Calculations on HfFeNiSi2 in I-4m2 with PET-OMat-S (machine-learned potential) yield a shear modulus (VRH average) of 95.21 GPa, a Hill-averaged Young's modulus of 244.4 GPa, a C11 of 283.7 GPa, a C12 of 139.6 GPa, a C13 of 134.9 GPa and a C33 of 306.3 GPa.
Calculations on TiAuAl in F-43m with HSE06 yield a shear modulus (VRH average) of 62.97 GPa, a Hill-averaged Young's modulus of 163.3 GPa, a C11 of 191.8 GPa, a C12 of 104.6 GPa, a C44 of 80.54 GPa and a ν (Hill average) of 0.296.
Calculations on NiAl12 in Im-3 with EAM (force field) yield a shear modulus (VRH average) of 25.88 GPa, a Hill-averaged Young's modulus of 70.62 GPa, a C11 of 125.0 GPa, a C12 of 67.69 GPa, a C44 of 24.17 GPa and a ν (Hill average) of 0.364.
Calculations on Mg2SeI2 in P-3m1 with SevenNet-l3i5+D3(BJ) (machine-learned potential) yield a shear modulus (VRH average) of 9.83 GPa, a Hill-averaged Young's modulus of 25.54 GPa, a C11 of 62.07 GPa, a C12 of 19.13 GPa, a C13 of 6.51 GPa and a C33 of 25.46 GPa.
Calculations on AgPd3Au2Sn8 in Pm with PET-MAD-S 1.6 (machine-learned potential) yield a shear modulus (VRH average) of 20.76 GPa, a Hill-averaged Young's modulus of 57.01 GPa, a highest Γ-point phonon frequency of the simulation cell of 181.1 cm-1, a mixing enthalpy with respect to R-3m Pd2AuSn4 and R-3m Ag2AuSn4 of 3.629 meV per atom, a ν (Hill average) of 0.373 and a polycrystalline longitudinal elastic wave velocity vl of 3.310 km/s.
Calculations on Pd5Au3 in Cmmm with PET-MAD-S 1.6 (machine-learned potential) yield a shear modulus (VRH average) of 36.79 GPa, a Hill-averaged Young's modulus of 102.0 GPa, a highest Γ-point phonon frequency of the simulation cell of 188.4 cm-1, a ν (Hill average) of 0.387, a polycrystalline longitudinal elastic wave velocity vl of 3.698 km/s and a polycrystalline shear wave velocity of 1.588 km/s.
With PET-MAD-S 1.6 (machine-learned potential), we obtain for Pt7Au2 in P-31m a shear modulus (VRH average) of 35.45 GPa, a Hill-averaged Young's modulus of 100.4 GPa, a C11 of 264.5 GPa, a C12 of 180.0 GPa, a C13 of 166.1 GPa and a C33 of 244.2 GPa.
Calculations on ZnN6 in C2 with PET-OMAD-S (machine-learned potential) yield a shear modulus (VRH average) of 6.72 GPa, a Hill-averaged Young's modulus of 17.41 GPa, a ν (Hill average) of 0.296, a polycrystalline longitudinal elastic wave velocity vl of 3.076 km/s, a polycrystalline shear wave velocity of 1.655 km/s and a θD from the mean sound velocity of 225.8 K.